Computed values

* β-N4Si3 in P63/m, substitutional arsenic impurity at the nitrogen site (As_N), charge -3, spin 1/2, on the N site with 3 Si at a mean 1.74 Å, about C1 symmetry, nucleus: Si with 4 N at 1.75 to 1.79 Å, 2.63 Å from the atom with the most spin: DD-PBE0 on HSE06 geometries (remark: this charge is never the stable one; the isotropic part lacks core polarization) Fermi-contact hyperfine coupling a for silicon-29 -20.3 MHz, ²⁹Si dipolar hyperfine coupling T (A∥ = a_iso + 2T) -2.96 MHz
* Si2N2O in Cmc21, Al on Si's site next to a vacancy of N, charge +1, spin 1/2, about C1 symmetry, nucleus: Si with 1 O at 1.62 Å and 3 N at 1.71 to 1.75 Å, 2.89 Å from the atom with the most spin: HSE06 (remark: this charge is never the stable one; not fully relaxed; the isotropic part lacks core polarization) Fermi-contact hyperfine coupling a for silicon-29 -13.1 MHz, ²⁹Si dipolar hyperfine coupling T (A∥ = a_iso + 2T) -1.30 MHz